## α-cristobalite SiO2(101) with 2.4 OSiMe3 and 2.4 OH per nm², Al atom (bonded to 3 Cl, and to O of the surface) of intact adsorbed AlCl3, coverage 0.61 per nm²
r²SCAN+rVV10 results
remark: one of several forms of this termination
smallest bonded Al–Cl distance: 2.10 angstrom
d_max(Al–Cl): 2.12 angstrom
interatomic distance of the Al-O bond (adsorbate to substrate): 1.89 angstrom
height h above the top non-H atom of the adsorbate-free slab: -1.7 angstrom